{"compound": "an isolated pair of neutral Ca and Cr atoms", "system": "lowest electronic state found, spin-unrestricted", "method": "scalar-relativistic LDA", "remark": "unlike r2SCAN's", "Nα − Nβ at R = 0.9 Å": 0.00, "Nα − Nβ at R = 1.1 Å": 2, "Nα − Nβ at R = 1.2 Å": 2, "Nα − Nβ at R = 1.3 Å": 2, "Nα − Nβ at R = 1.4 Å": 2, "Nα − Nβ at R = 1.5 Å": 2}